| Crystal | Space group | Method | Remark | Fermi surface area summed over both spins [Å⁻²] | Mean Fermi velocity [×10⁵ m/s] | Density of states at the Fermi level [states/(eV atom)] |
|---|---|---|---|---|---|---|
| Heusler InNi$_2$Mg | #225 | r²SCAN | not checked against measurements | 40.4 | 6.76 | 0.558 |